Computed values

With LDA, we obtain for NiCoSi2 in Pmn21 (+3.38% shear strain between [001] and [010]) a mean nearest-neighbour (NN) spacing of 2.234 Å, a shortest Co nearest-neighbour distance of 2.221 Å and a distance from Co to its farthest first-shell neighbor of 2.701 Å.
Calculations on GeZr3O8 in Pmmm (on the lattice of HfZr3O8) with r2SCAN yield a mean nearest-neighbour (NN) spacing of 2.159 Å and a Ge-site bond length averaged over the 8 nearest neighbours of 2.138 Å.
Calculations on a 2D form of SbGaSe2Te (+0.5% biaxial strain in its plane) with PBEsol yield a mean nearest-neighbour (NN) spacing of 2.752 Å, a distance between the outermost atomic planes of 6.532 Å, a shortest Sb nearest-neighbour distance of 2.914 Å and a distance from Sb to its farthest first-shell neighbor of 2.926 Å.
Calculations on NaAg in Fd-3m (on the lattice of NaIn) with PBE yield a mean nearest-neighbour (NN) spacing of 3.233 Å and an Ag-site bond length averaged over the 8 nearest neighbours of 3.233 Å.
With PBE, we obtain for RbF in Fm-3m (on the lattice of CsF) a mean nearest-neighbour (NN) spacing of 3.056 Å and a Rb-site bond length averaged over the 6 nearest neighbours of 3.056 Å.
Calculations on CuSrOSe in Cmcm (on the lattice of SrCuOS) with PBEsol yield a mean nearest-neighbour (NN) spacing of 2.135 Å and an average distance from the Se site to its first coordination shell of 2.277 Å.
Calculations on ordered Sn0.2Si0.3Ge0.5 in C2 (-3% uniaxial strain along [100], other dimensions held) with PBEsol yield a mean nearest-neighbour (NN) spacing of 2.418 Å, a shortest Sn nearest-neighbour distance of 2.588 Å and a distance from Sn to its farthest first-shell neighbor of 2.619 Å.
With PBEsol, we obtain for ordered MnS0.5Te0.25Se0.25 in P-6m2 (remark: not the ground state; doubtful) a mean nearest-neighbour (NN) spacing of 2.530 Å, a length of lattice vector a of 3.655 Å, a unit cell dimension c of 11.80 Å and an average distance from the Mn site to its first coordination shell of 2.613 Å.
Calculations on KMoS2 in P-1 (+2% uniaxial strain along [100], other dimensions held) with PBEsol yield a mean nearest-neighbour (NN) spacing of 2.550 Å, a shortest S nearest-neighbour distance of 2.362 Å and a distance from S to its farthest first-shell neighbor of 2.606 Å.
Calculations on AlW3C2 in P63/mmc (+1.12% shear strain between [11-20] and [0001]) with PBEsol yield a mean nearest-neighbour (NN) spacing of 2.223 Å, a shortest C nearest-neighbour distance of 2.096 Å and a distance from C to its farthest first-shell neighbor of 2.180 Å.
With PBEsol, we obtain for PbZrBa2O6 in I4/m (+1.6% biaxial strain in the (001) plane, other dimensions held) a mean nearest-neighbour (NN) spacing of 2.247 Å, a shortest O nearest-neighbour distance of 2.081 Å and a distance from O to its farthest first-shell neighbor of 2.202 Å.
Calculations on WMoS2Se2 in P-6m2 (-3.6% biaxial strain in the (0001) plane, other dimensions held) with rev-vdW-DF2 yield a mean nearest-neighbour (NN) spacing of 2.455 Å, a shortest S nearest-neighbour distance of 2.405 Å and a distance from S to its farthest first-shell neighbor of 2.405 Å.